Computed values

[GGA-PBE] La3FeAl2O9 in P4/mmm, +3% uniaxial strain along [001], other dimensions held (remark: doubtful): maximum local spin moment = 3.036 Bohr magnetons, E_strain = 5.617 meV/atom
[r2SCAN0] ZrSiN2O in P2_1, no. 4: theoretical electronic band gap = 5.5 eV
[GGA-PBEsol] VS2, sheet: electronic density of states near the Fermi level (within about 0.2 eV) = 0.568 states/eV per atom, spin polarisation in the vicinity of the Fermi level = -11.47 %, mean 2D Young's modulus = 95.42 N/m, maximum local spin moment = 0.671 Bohr magnetons
[r2SCAN meta-GGA] SnSi7 in P3m1, no. 156, +2% biaxial strain in the (0001) plane, other dimensions held: mean nearest-neighbour distance = 2.403 angstrom, shortest Si–X distance (X in the first shell) = 2.365 angstrom, longest center-to-vertex distance in the Si coordination polyhedron = 2.606 angstrom